First-principles data

Formula & Space group & System & Theory & Remark & Result \\
\hline
NaLiI6O16 & P-4 & - & r²SCAN+D3(BJ)-ATM & doubtful & electron effective mass 1.29 electron masses \\
NdIr3B2 & P6/mmm, no. 191 & - & MACE-MPA-0 (machine-learned potential) & - & volume 13.9 Å³ per atom \\
TiIrCoAl & P4mm & - & GGA-PBEsol & - & formation energy -0.74 eV per atom \\
stannite Cu2ZnGeTe4 & - & (001)-plane biaxial strain: +1%, cell clamped out of plane & r²SCAN & - & calculated band gap 0.00 eV \\